Calculated properties

r2SCAN+U predicts that Ni2FeRhO6 in R3 has a m(Fe) of 3.86 μB and a m(Rh) of -0.52 μB.